Calculated properties

When Cu2Zn3(AsO4)3 in C2/c (temperature: 300) is calculated with Boltzmann equation in r2SCAN+U, the mean phonon Γ/ω (r2SCAN+U, 300 K) is 3.2 % and the r2SCAN+U coherence fraction κ$_C$/(κ$_P$ + κ$_C$) at 300 K is 25 %.
When orthorhombic Bi1 Ni1 O3 in Pnma, No. 62 (temperature: 300) is calculated with Boltzmann equation in r2SCAN+U, the mean phonon Γ/ω (r2SCAN+U, 300 K) is 1.8 % and the relative contribution of phonon coherences to the lattice thermal conductivity at 300 K (BTE, r2SCAN+U) is 14.26 %.
When ZnFeO2 in P42/mmc (temperature: 300) is calculated with Boltzmann equation in r2SCAN+U, the mean phonon Γ/ω (r2SCAN+U, 300 K) is 1.4 % and the relative contribution of phonon coherences to the lattice thermal conductivity at 300 K (BTE, r2SCAN+U) is 1.80 %.
We ran Boltzmann equation in r2SCAN+U on monoclinic Na2 Ni1 O4 Sn1 in C2/m, No. 12 (temperature: 300) and found that its mean phonon Γ/ω (r2SCAN+U, 300 K) is 1.6 %.
When rhombohedral Ni9 O14 in R3, No. 146 is calculated with Boltzmann equation in r2SCAN+U, the mean phonon Γ/ω (r2SCAN+U, 300 K) is 0.8 %.
When GeVO4 in I41md is calculated with Boltzmann equation in r2SCAN+U, the mean phonon Γ/ω (r2SCAN+U, 300 K) is 1.5 %.
When monoclinic Cs1 O5 V2 in P2$_1$/c, No. 14 (temperature: 300) is calculated with Boltzmann equation in r2SCAN+U, the mean phonon Γ/ω (r2SCAN+U, 300 K) is 8.5 %.
When triclinic Cu8 O23 Sr16 in P$\bar{1}$, No. 2 is calculated with Boltzmann equation in r2SCAN+U, the mean phonon Γ/ω (r2SCAN+U, 300 K) is 2.3 %.
When Cs5Tl3Ni8Cr12O48 in R3 (temperature: 300) is calculated with Boltzmann equation in r2SCAN+U, the mean phonon Γ/ω (r2SCAN+U, 300 K) is 5.2 % and the r2SCAN+U coherence fraction κ$_C$/(κ$_P$ + κ$_C$) at 300 K is 79 %.
When pyrochlore Lu$_2$V$_2$O$_7$ (temperature: 300) is calculated with Boltzmann equation in r2SCAN+U, the mean phonon Γ/ω (r2SCAN+U, 300 K) is 15.0 %.
We ran Boltzmann equation in r2SCAN+U on NaFePdO4 in P2/m (temperature: 300) and found that its mean phonon Γ/ω (r2SCAN+U, 300 K) is 2.1 % and its relative contribution of phonon coherences to the lattice thermal conductivity at 300 K (BTE, r2SCAN+U) is 2.18 %.
We ran Boltzmann equation in r2SCAN+U on paramontroseite VO$_2$ (temperature: 300) and found that its mean phonon Γ/ω (r2SCAN+U, 300 K) is 2.5 % and its relative contribution of phonon coherences to the lattice thermal conductivity at 300 K (BTE, r2SCAN+U) is 3.64 %.
When tetragonal O4 Ta1 V1 in P4$_2$, No. 77 (temperature: 300) is calculated with Boltzmann equation in r2SCAN+U, the mean phonon Γ/ω (r2SCAN+U, 300 K) is 1.7 %.